ωB97M-V/C-PCM//B3LYP-D4 gives the aqueous cleavage of the Zr-N bond of ZrF3-NHZr(OH)3 (a cluster model of the oxidised surface of a nitride of Zr) by HCl (3 further explicit waters, etchant at 1 mol/L, its parts already together, a path on which the metal first binds the new group) (remark: this method missed its lab check; includes the metal's uptake of water; the metal may hold too few waters; forms with a further bridge, which can be much lower, were left out) a Gibbs energy of the first transition state relative to the separated reactants (Zr-Cl forms, 25 °C) of -195.5 kJ/mol. ωB97M-V/C-PCM//B3LYP-D4 predicts that B–O bond cleavage in B(OH)F-OSi(OH)3 (a borosilicate glass cluster model) by H2PO4⁻ in aqueous solution (3 additional explicit water molecules, 1 M etchant, associative mechanism) (remark: this method missed its lab check; no saddle was found, so a constrained structure stands in for it) has a Gibbs energy of the first transition state relative to the separated reactants (B-O forms, 25 °C) of 5.5 kJ/mol. ωB97M-V/C-PCM//B3LYP-D4 gives Ge-Ge bond cleavage in GeH(GeH3)2-GeH3 (a cluster model of germanium) by NH2O⁻ in aqueous solution (reactants plus 3 explicit H2O, etchant conc. 1 M, direct non-adduct route) (remark: this method missed its lab check; no saddle was found, so a constrained structure stands in for it; in ωB97M-V/SMD it lies below a neighboring minimum, so is no barrier from that side) a Gibbs energy of the first transition state relative to the separated reactants (Ge-O forms and Ge-Ge breaks, 25 °C) of 71.7 kJ/mol. PBE0-D3(BJ)/SMD//B3LYP-D4 predicts that the aqueous-phase reaction of H2O2 with the yttrium silicate model cluster Y(OH)2(H2O)–OSi(OH)3 that breaks the Y–O bond but preserves the O–O bond (3 additional explicit water molecules, 1 M etchant, pathway in which the metal first binds the incoming group) (remark: this method missed its lab check; includes the metal's uptake of water; the metal may hold too few waters; forms with a further bridge, which can be much lower, were left out) has a Gibbs energy of the first transition state relative to the separated reactants (Y-O forms and H transfer, 25 °C) of -17.4 kJ/mol, a Gibbs energy of the intermediate relative to the separated reactants (with the bond whole and a new group other than water on the metal, 25 °C) of -52.2 kJ/mol and a Gibbs energy of the second transition state relative to the separated reactants (Y-O breaks, 25 °C) of -17.2 kJ/mol. PBE0-D3(BJ)/SMD//B3LYP-D4 gives the aqueous cleavage of the Si-O bond of SiF-O at a corner of the cube Si8O12, whose other corners bear H (a cluster model of SiO2) by water (associative pathway in pure water, 3 extra explicit H2O) (remark: this method missed its lab check; in ωB97M-V/SMD it lies below a neighboring minimum, so is no barrier from that side) a Gibbs energy of the first transition state relative to the separated reactants (Si-O forms, 25 °C) of 54.6 kJ/mol. r2SCAN-D4/SMD//B3LYP-D4 gives the aqueous cleavage of the Ge-Ge bond of Ge(OH)-Ge at a corner of a ten-atom cage cut from germanium and capped with H, as on a (111) face (a cluster model of germanium) by F⁻ (reactants plus 3 explicit H2O, etchant conc. 1 M, direct non-adduct route) (remark: this method missed its lab check; no saddle was found, so a constrained structure stands in for it) a Gibbs energy of the first transition state relative to the separated reactants (Ge-F forms and Ge-Ge breaks, 25 °C) of 110.0 kJ/mol. PBE0-D3(BJ)/SMD//B3LYP-D4 predicts that the aqueous cleavage of the Si-H bond of Si(SiH3)3-H (a cluster model of silicon) by HF (2 further explicit waters, etchant at 1 mol/L, associative path) (remark: this method missed its lab check; in ωB97M-V/SMD it lies below a neighboring minimum, so is no barrier from that side) has a Gibbs energy of the first transition state relative to the separated reactants (Si-F forms and 2 H transfers, 25 °C) of 115.0 kJ/mol. ωB97M-V/SMD//B3LYP-D4 predicts that the rupture of the Si–N linkage of SiF3–NHSiF3 (a molecular model of silicon nitride) on reaction with the F⁻ ion in water (3 additional explicit water molecules, 1 M etchant, associative mechanism) (remark: this method missed its lab check) has a Gibbs energy of the first transition state relative to the separated reactants (Si-F forms, 25 °C) of 16.7 kJ/mol, a Gibbs energy of the first intermediate relative to the separated reactants (adduct, 25 °C) of -54.6 kJ/mol, a Gibbs energy of the second transition state relative to the separated reactants (Si-O forms, 25 °C) of -33.4 kJ/mol, a Gibbs energy of the second intermediate relative to the separated reactants (adduct, 25 °C) of -40.9 kJ/mol, a Gibbs energy of the third transition state relative to the separated reactants (3 H transfers, 25 °C) of 2.4 kJ/mol and a Gibbs energy of the third intermediate relative to the separated reactants (adduct, 25 °C) of -51.1 kJ/mol. PBE0-D3(BJ)/SMD//B3LYP-D4 gives Si–Si bond cleavage by water in the Si cluster model Si(OH)3-SiH2SiH3 in the aqueous phase (associative pathway in pure water, 3 extra explicit H2O) (remark: this method missed its lab check; in ωB97M-V/SMD it lies below a neighboring minimum, so is no barrier from that side) a Gibbs energy of the first transition state relative to the separated reactants (Si-O forms, 25 °C) of 53.1 kJ/mol. LC-ωPBE-D3(BJ)/SMD//B3LYP-D4 predicts that Si-N bond cleavage in Si(NH2)F2-N(SiH3)2 (silicon nitride cluster model) by HO2⁻ in water, O-O bond of HO2⁻ retained (3 additional explicit water molecules, 1 M etchant, associative mechanism) (remark: this method missed its lab check; no saddle was found, so a constrained structure stands in for it) has a Gibbs energy of the first transition state relative to the separated reactants (Si-O forms, 25 °C) of 28.3 kJ/mol. ωB97M-V/SMD//B3LYP-D4 gives the aqueous cleavage of the Sn-O bond of Sn(CH3)(OH)2-OSn(OH)2CH3 (a cluster model of a tin-oxo resist) by HF with H3O⁺ (3 further explicit waters, etchant at 1 mol/L, its parts already together, a path on which the metal first binds the new group) (remark: this method missed its lab check; the vibrations don't confirm a saddle; includes the metal's uptake of water; the metal may hold too few waters; forms with a further bridge, which can be much lower, were left out) a Gibbs energy of the first transition state relative to the separated reactants (Sn-F forms and H transfer, 25 °C) of -52.1 kJ/mol. ωB97M-V/C-PCM//B3LYP-D4 predicts that the cleavage of the Si–H bond in the SiGeSn cluster model Si(SiH3)(SnH3)(OH)-H by aqueous F⁻ (3 additional explicit water molecules, 1 M etchant, associative mechanism) (remark: this method missed its lab check; no saddle was found, so a constrained structure stands in for it) has a Gibbs energy of the first transition state relative to the separated reactants (Si-F forms, 25 °C) of 31.6 kJ/mol.